* HfTiN in Cmmm, +3.6% uniaxial strain along [001], other dimensions held: GGA-PBE N(E) within ~0.2 eV of EF 0.500 states/eV per atom, elastic strain energy 21.53 meV per atom, applied uniaxial stress (σ > 0 for tension) 12.69 GPa
* AlScMgO₄ in R3m, external pressure of 2 GPa: PET-OMAD-S (machine-learned potential) lowest Γ-point phonon frequency excluding acoustic modes (imaginary reported as negative) 138.2 cm⁻¹
* AsB3O6 in C2, +1% uniaxial strain along [001]: DFT-LDA conduction-band effective mass 1.26 m₀
* Pb2ZrHfO6 in Pmm2: SevenNet-0 (machine-learned potential) lowest Γ-point phonon frequency excluding acoustic modes (imaginary reported as negative) -51.65 cm⁻¹